VTaC2 (space group P4/mmm), neutral C vacancy (next to 4 Ta and 2 V), 32-atom cell by DFT-PBE => mean outward shift of the defect site's first shell of neighbours 0.095 Å, largest shift of a host atom 0.131 Å
monoclinic HfO2 (space group P21/c), neutral O vacancy (3-fold site), 24-atom cell by DFT-PBEsol => mean outward shift of the defect site's first shell of neighbours -0.013 Å, largest shift of a host atom 0.069 Å